Calculated properties

Q: What does r²SCAN+rVV10 give for monoclinic LiZnBr3 [P21/m, monoclinic]?
A: The density of states effective mass of holes is 4.2 m₀, the effective density of states in the valence band at room temperature is 2.1e+20 cm^-3 and the energy separation between the two highest valence bands is 0.01 eV.

Q: What does r²SCAN+rVV10 give for monoclinic HfSeS [P21/m, monoclinic]?
A: The density of states effective mass of holes is 1.5 m₀, the effective density of states in the valence band at room temperature is 4.5e+19 cm^-3 and the energy separation between the two highest valence bands is 0.00 eV.

Task: estimate the r²SCAN+rVV10 result for monoclinic ZrGe2F8 [C2/m, monoclinic].
Answer: density of states effective mass of holes 4.7 m₀, effective density of states in the valence band at room temperature 2.5e+20 cm^-3 and energy separation between the two highest valence bands 0.43 eV

Q: What does r²SCAN give for monoclinic InCrS2 [Cm, monoclinic]?
A: The density of states effective mass of holes is 3.4 m₀, the effective density of states in the valence band at room temperature is 1.6e+20 cm^-3 and the splitting between the top valence band and the next same-spin band is 0.15 eV.

Task: estimate the r²SCAN+rVV10 result for monoclinic NaTlBeF4 [P21/m, monoclinic].
Answer: density of states effective mass of holes 4.2 m₀, effective density of states in the valence band at room temperature 2.1e+20 cm^-3 and energy separation between the two highest valence bands 0.00 eV

Task: estimate the r²SCAN+rVV10 result for HfNAt [Pmmn].
Answer: density of states effective mass of holes 0.69 m₀, effective density of states in the valence band at room temperature 1.4e+19 cm^-3 and energy separation between the two highest valence bands 0.33 eV

Q: What does r²SCAN+rVV10 give for monoclinic BiSbCl [C2/m, monoclinic]?
A: The density of states effective mass of holes is 0.44 m₀, the effective density of states in the valence band at room temperature is 7.4e+18 cm^-3 and the energy separation between the two highest valence bands is 0.16 eV.

Task: estimate the r²SCAN+rVV10 result for monoclinic C15H10CdO6 [P2/c, monoclinic].
Answer: density of states effective mass of holes 2.8 m₀, effective density of states in the valence band at room temperature 1.2e+20 cm^-3 and energy separation between the two highest valence bands 0.07 eV

Task: estimate the r²SCAN+rVV10 result for β-PbO [Pbcm].
Answer: density of states effective mass of holes 8.3 m₀, effective density of states in the valence band at room temperature 6e+20 cm^-3 and energy separation between the two highest valence bands 0.06 eV

Task: estimate the r²SCAN+rVV10 result for orthorhombic NiPS [Pbcn, orthorhombic].
Answer: density of states effective mass of holes 7.4 m₀, effective density of states in the valence band at room temperature 5e+20 cm^-3 and energy separation between the two highest valence bands 0.00 eV

Task: estimate the r²SCAN+rVV10 result for Na2Se·5H2O [Cmcm].
Answer: density of states effective mass of holes 12 m₀, effective density of states in the valence band at room temperature 9.8e+20 cm^-3 and energy separation between the two highest valence bands 0.00 eV

Task: estimate the r²SCAN+U+rVV10 result for triclinic MnAu2F8 [P-1, triclinic].
Answer: density of states effective mass of holes 13 m₀, effective density of states in the valence band at room temperature 1.2e+21 cm^-3 and splitting between the top valence band and the next same-spin band 0.33 eV

Q: What does r²SCAN+U+rVV10 give for NiH2I2 [C2/m]?
A: The density of states effective mass of holes is 2.8 m₀, the effective density of states in the valence band at room temperature is 1.2e+20 cm^-3 and the splitting between the top valence band and the next same-spin band is 0.12 eV.

Q: What does r²SCAN+rVV10 give for triclinic CsP15 [P-1, triclinic]?
A: The density of states effective mass of holes is 4.7 m₀, the effective density of states in the valence band at room temperature is 2.5e+20 cm^-3 and the energy separation between the two highest valence bands is 0.07 eV.

Task: estimate the r²SCAN+rVV10 result for monoclinic ZnN2H4Te [P21, monoclinic].
Answer: density of states effective mass of holes 1.8 m₀, effective density of states in the valence band at room temperature 5.8e+19 cm^-3 and energy separation between the two highest valence bands 0.61 eV

Q: What does r²SCAN+rVV10 give for orthorhombic CdSnSBr2 [Cmcm, orthorhombic]?
A: The density of states effective mass of holes is 3.1 m₀, the effective density of states in the valence band at room temperature is 1.4e+20 cm^-3 and the energy separation between the two highest valence bands is 0.00 eV.

Task: estimate the r²SCAN+rVV10 result for Sb4O2S3 [P-1].
Answer: density of states effective mass of holes 1.1 m₀, effective density of states in the valence band at room temperature 2.9e+19 cm^-3 and energy separation between the two highest valence bands 0.89 eV

Task: estimate the r²SCAN+rVV10 result for monoclinic Hg2BrF [Cm, monoclinic].
Answer: density of states effective mass of holes 1.1 m₀, effective density of states in the valence band at room temperature 3e+19 cm^-3 and energy separation between the two highest valence bands 0.80 eV

Task: estimate the r²SCAN+rVV10 result for monoclinic ZrSeS2 [P21/m, monoclinic].
Answer: density of states effective mass of holes 1.1 m₀, effective density of states in the valence band at room temperature 2.9e+19 cm^-3 and energy separation between the two highest valence bands 0.22 eV

Task: estimate the r²SCAN+rVV10 result for monoclinic SrSAt [C2/m, monoclinic].
Answer: density of states effective mass of holes 2.6 m₀, effective density of states in the valence band at room temperature 1e+20 cm^-3 and energy separation between the two highest valence bands 0.19 eV

Q: What does r²SCAN+rVV10 give for triclinic YPS4 [P-1, triclinic]?
A: The density of states effective mass of holes is 2.9 m₀, the effective density of states in the valence band at room temperature is 1.2e+20 cm^-3 and the energy separation between the two highest valence bands is 0.05 eV.

Task: estimate the r²SCAN+rVV10 result for monoclinic C12H10O12Pb3 [C2/c, monoclinic].
Answer: density of states effective mass of holes 14 m₀, effective density of states in the valence band at room temperature 1.3e+21 cm^-3 and energy separation between the two highest valence bands 0.00 eV

Task: estimate the r²SCAN+rVV10 result for monoclinic SnGeO3 [P21/c, monoclinic].
Answer: density of states effective mass of holes 1.8 m₀, effective density of states in the valence band at room temperature 6.2e+19 cm^-3 and energy separation between the two highest valence bands 0.25 eV

Task: estimate the r²SCAN+rVV10 result for orthorhombic BiO(IO3) [Pca21, orthorhombic].
Answer: density of states effective mass of holes 6.7 m₀, effective density of states in the valence band at room temperature 4.3e+20 cm^-3 and energy separation between the two highest valence bands 0.00 eV